Te-doped InN (P63mc, 1.39% of N sites substituted, 4.5×10²⁰ cm⁻³), ordered neutral dopants, r2SCAN lattice parameters of the pristine host, site symmetry 3m | r2SCAN (remark: not checked against measurements) | mean nearest-neighbour distance of tellurium: 2.694 angstrom | minimum nearest-neighbour distance of Te: 2.685 angstrom | longest Te nearest-neighbor bond length: 2.720 angstrom | Te off-centering distance: 0.10 angstrom | average nearest-neighbor distance of the replaced atom in the undoped crystal: 2.163 angstrom